crystal; space group; system; method; result; experiment
copper niobium oxide CuNbO3; C2/m; -; PBE; "cell parameter a 5.427 Å; b-axis lattice constant 9.585 Å; unit-cell parameter c 6.433 Å; density 4.338 g/cm^3; ⟨dNN⟩ 1.889 Å; lattice parameter β (conventional cell) 110.7 °"; -
alpha-quartz SiO2; -; -; PBEsol; "cell parameter a 4.947 Å; unit-cell parameter c 5.440 Å"; a = 4.916, c = 5.405 Å (α-quartz)
ordered Hf0.75Ti0.25O2; I-42m; -; PBEsol; "cell parameter a 4.985 Å; unit-cell parameter c 10.29 Å"; -
magnesium manganese oxide MgMn4O6; P-1; -; PBEsol; "cell parameter a 4.962 Å; b-axis lattice constant 5.254 Å; unit-cell parameter c 5.680 Å"; -
GaB6As; C2; -; r²SCAN; "cell parameter a 10.52 Å; b-axis lattice constant 12.92 Å; unit-cell parameter c 6.271 Å"; -
ferroelectric LiTaO3; R3c; Ru substituting for Ta, 1 in 8; PBEsol; "cell parameter a 5.127 Å; unit-cell parameter c 13.71 Å; average distance from the impurity site to the 6 nearest atoms 1.951 Å; relative change in mean atomic volume -0.883 %"; -
copper titanium sulfide CuTi2S4; I4_1/amd; platinum on the titanium site (PtTi), 1 in 8; PBEsol; "cell parameter a 6.972 Å; unit-cell parameter c 9.897 Å; average distance from the impurity site to the 6 nearest atoms 2.394 Å; relative change in mean atomic volume -0.086 %"; -
Ag6SnSb; Pmm2; Zn substituting for Sn, 1 in 4; PBE; "cell parameter a 4.853 Å; b-axis lattice constant 6.079 Å; unit-cell parameter c 5.254 Å; average distance from the impurity site to the 12 nearest atoms 2.943 Å; relative change in mean atomic volume -1.494 %"; -
thallium chloride TlCl; Cmcm; bromine on the chlorine site (BrCl), 1 in 12; r²SCAN; "cell parameter a 4.246 Å; b-axis lattice constant 12.16 Å; unit-cell parameter c 4.794 Å; average distance from the impurity site to the 5 nearest atoms 3.256 Å; relative change in mean atomic volume 1.017 %"; -
calcium gallium silicide CaGa3Si; I4mm; -; PBE; "cell parameter a 4.530 Å; unit-cell parameter c 10.10 Å; density 4.444 g/cm^3; ⟨dNN⟩ 2.690 Å; minimum nearest-neighbour distance 2.455 Å"; -
molybdenum selenide MoSe2; P2_1/m; -; r²SCAN+D3(BJ); "cell parameter a 5.926 Å; b-axis lattice constant 3.293 Å; unit-cell parameter c 12.90 Å; density 6.720 g/cm^3; ⟨dNN⟩ 2.534 Å; lattice parameter β (conventional cell) 94.37 °"; MoSe2 (2H, P63/mmc): density 6.98 g/cm³
zirconium tantalum carbide ZrTa4C5; I4/m; nitrogen on the carbon site (NC) (next to 4 Ta and 2 Zr), 1 in 15; PBEsol; "cell parameter a 7.087 Å; unit-cell parameter c 4.473 Å; average distance from the impurity site to the 6 nearest atoms 2.276 Å; relative change in mean atomic volume -0.249 %"; -